Simulation summary

α-cristobalite SiO2(101) with 4.9 single silanols per nm², band of the O-H stretch of OH bonded to Hf (the 3rd highest in wavenumber of 3 such; one mode per cell) at the reacting site before the step Hf-O-H* + TiCl4 → Hf-O-TiCl3* + HCl (earlier: HfCl4 binds at O-H and loses Cl as HCl, then H2O replaces the grafted group's Cl with OH, releasing HCl (three times)), 1.6 nm² cell by r2SCAN+rVV10 -> mean bond length ⟨r⟩ of the stretching bonds 0.962 Å, longitudinal interatomic force constant (Cartesian IFC) of the bond 49.6 eV/Å²
amorphous InGaZnO4 with 6.9 OH per nm², band of the Zn-O stretch of O bonded to Ga, In and Zn (mixed with the In-O stretch of O bonded to Ga, In and Zn; skeletal bend at Ga bonded to five O; one mode per cell) at the reacting site before the step O-H* + O-ZnEt* → (O)2Zn* + C2H6 (earlier: ZnEt2 binds at O-H and loses Et as C2H6), 1.2 nm² cell by r2SCAN+rVV10 (remark: one small patch, and a learned potential made the glass) -> mean bond length ⟨r⟩ of the stretching bonds 1.874 Å, longitudinal interatomic force constant (Cartesian IFC) of the bond 11.4 eV/Å², contrib. of named motion to band 41 %
β-Si3N4(0001) with 6.0 NH2 and 6.0 NH per nm², band of the antisymmetric N-H stretch of NH2 bonded to Si (one mode per cell) at the reacting site before the step N-H* + N-HfCl3* → (N)2HfCl2* + HCl (earlier: HfCl4 binds at N-H and loses Cl as HCl), 1.5 nm² cell by rev-vdW-DF2 -> mean bond length ⟨r⟩ of the stretching bonds 1.018 Å
clean Ru(0001) surface, band of the symmetric Ru-C stretch of CH bonded to two C and Ru (mixed with the skeletal bend at CH bonded to two C and Ru; one mode per cell) at the reacting site before the step C5H5* → C5H4* + H* (earlier: Cp is adsorbed alone), supercell cross-section 1.0 nm² by r2SCAN+rVV10 -> mean bond length ⟨r⟩ of the stretching bonds 2.282 Å, longitudinal interatomic force constant (Cartesian IFC) of the bond 2.1 eV/Å², contrib. of named motion to band 42 %
Si(100)-(2×1)-H phase with all dimers doubly occupied as H–Si–Si–H, band of the C-C stretch of CH bonded to two C (mixed with the bend of CH bonded to two C; the 3rd highest in wavenumber of 4 such; one mode per cell) at the reacting site after the step Si-H* + SiPh(OMe)3 → Si-SiPh(OMe)2* + MeOH, supercell cross-section 1.2 nm² by r2SCAN+rVV10 (remark: the product may have lower forms) -> mean bond length ⟨r⟩ of the stretching bonds 1.399 Å, longitudinal interatomic force constant (Cartesian IFC) of the bond 30.7 eV/Å², contrib. of named motion to band 57 %
hydroxylated monoclinic HfO2(-111) slab carrying 2.3 bridging and 2.3 terminal OH groups per square nanometer, band of the symmetric W-F stretch of F bonded to W (one mode per cell) at the reacting site after the step O-H* + WF6 → O-WF5* + HF, supercell cross-section 1.3 nm² by PBEsol (remark: other bonds also changed, which the equation doesn't show; the product may have lower forms) -> mean bond length ⟨r⟩ of the stretching bonds 1.852 Å